DFT results

We ran r2SCAN on HSE06 geometries on antimony replacing silicon (Sb_{Si}) in alpha-quartz SiO₂ (charge 0, spin 1/2, about C1 symmetry, nucleus: O with 1 Si at 1.63 Å and 1 Sb at 1.99 Å, 1.99 Å from the atom with the most spin) and found that its spin density integrated over the atom's Voronoi cell is 0.242 electrons.
When a substitutional sulfur atom (S_{Si}) in Si (charge +1, spin 1/2, about C3v symmetry, nucleus: Si with 4 Si at 2.36 Å, 5.87 Å from the atom with the most spin, mean of 9 alike) is calculated with PBEsol on HSE06 geometries, the spin density integrated over the atom's Voronoi cell is 0.006 electrons.
When the indium vacancy (V_{In}) in InP (charge -1, spin 1, about C2v symmetry, nucleus: In with 4 P at 2.56 Å, 4.8 Å from the atom with the most spin, mean of 6 alike) is calculated with HSE06 (remark: a lower, rearranged state exists; the ground state is unsure), the spin density integrated over the atom's Voronoi cell is -0.001 electrons, the s-orbital spin population in the atom's PAW sphere is -0.001 electrons, the net p-electron spin within the atom's projector augmented-wave sphere is -0.002 electrons and the Nd↑ − Nd↓ in the atom's PAW sphere is 0.001 electrons.
We ran DD-PBE0 on HSE06 geometries on interstitial Ru in monoclinic HfO2 (P21/c) (charge +2, spin 1, about Ci symmetry, nucleus: Hf with 7 O at 2.04 to 2.21 Å, 2.97 Å from the atom with the most spin, mean of 2 alike) (remark: the ground state is unsure) and found that its spin density integrated over the atom's Voronoi cell is -0.001 electrons.
We ran r2SCAN on HSE06 geometries on arsenic replacing silicon (As_{Si}) in β-Si₃N₄ (charge -2, spin 1/2, about C1 symmetry, nucleus: As with 2 N at 1.88 to 1.91 Å, part of the defect and with the most spin) (remark: this charge is never the stable one) and found that its spin density integrated over the atom's Voronoi cell is 0.553 electrons.
We ran DD-PBE0 on HSE06 geometries on the silicon-vacancy pair (Si_{Al}–V_{Al}) in alpha-Al₂O₃ (R-3c) (charge -1, spin 1/2, about C1 symmetry, nucleus: Si with 6 O at 1.75 to 1.88 Å, part of the defect, 5.48 Å from the atom with the most spin) and found that its spin density integrated over the atom's Voronoi cell is 0.000 electrons.
When the vacancy-hydrogen pair (V_{C}–Hᵢ) in beta-SiC (3C polytype, charge 0, spin 1/2, about C2v symmetry, nucleus: Si with 3 C at 1.88 to 1.97 Å, 3.18 Å from the atom with the most spin, mean of 2 alike) is calculated with HSE06, the spin density integrated over the atom's Voronoi cell is 0.036 electrons, the s-orbital spin population in the atom's PAW sphere is -0.001 electrons, the net p-electron spin within the atom's projector augmented-wave sphere is -0.001 electrons and the Nd↑ − Nd↓ in the atom's PAW sphere is 0.007 electrons.
When titanium replacing zirconium (Ti_{Zr}) in monoclinic ZrO₂ (P2₁/c) (charge -2, spin 1, about C1 symmetry, nucleus: Ti with 7 O at 2.15 to 2.35 Å, part of the defect and with the most spin) is calculated with HSE06, the spin density integrated over the atom's Voronoi cell is 1.582 electrons, the s-orbital spin population in the atom's PAW sphere is 0.008 electrons, the net p-electron spin within the atom's projector augmented-wave sphere is 0.011 electrons and the Nd↑ − Nd↓ in the atom's PAW sphere is 1.483 electrons.